Calculated properties

formula  space group  method  V/N [A^3/atom]
TeAsBr  P63mc  rVV10  30